Calculated properties

1. CuLuO2 (space group Pnma): r²SCAN r2SCAN-BTE phonon thermal conductivity at 300 K, maximised over all directions 9.88 W/m·K
2. Au2NaSb2Sr (space group P-3m1): r²SCAN atomic volume 27.9 Å³ per atom
3. Cs2SiTe3(11-1) slab (space group C2/m): r²SCAN+rVV10 γ_surf 0.17 J m-2
4. Al6GeSc3Zn2 (space group Pmmm): GGA-PBEsol shear elastic modulus 68 GPa, elastic modulus 163 GPa
5. H5Li4Pd (space group I4/m): r²SCAN density 2.89 g/cm³, cohesive energy 2.59 eV per atom, N(E_F) 0.162 per eV per atom
6. CN2Na7 (space group P4/mmm): r²SCAN, from the Fermi surface mean free-carrier plasma frequency ω_pl 3.85 eV
7. BiCuSr2 (space group Fm-3m), temperature: 300, carriers: electrons, doping: 19: r²SCAN high-frequency dielectric constant used as input to AMSET 31.7
8. HMn2Y (space group C2/m): GGA-PBEsol largest atom-resolved magnetic moment 2.43 Bohr magnetons, magnetic polarization J 0.31 T, absolute value of the spin polarization at E_F 13 %
9. mullite-type Mn2O5Sm: r²SCAN+U heat of formation -2.66 eV per atom
10. MnAlSi (space group Fdd2): HSE06 with spin-orbit coupling where it matters, at 300 K (remark: without spin-orbit coupling) density of states effective mass of holes calculated with the HSE06 hybrid functional 0.88 mₑ
11. O9Ta2Zn4 (space group P-3c1): HSE computed min. direct gap 4.87 eV
12. GeMg2Se4 (space group I-42m): r²SCAN+rVV10 incompressibility 32 GPa